Calculated properties

With LDA (VWN), we obtain for orthorhombic ordered Hf$_{0.25}$Ti$_{0.75}$N [Cmmm] (+1% equibiaxial strain in (001)) a density of states within about 0.2 eV of the Fermi level of 0.432 states/eV per atom.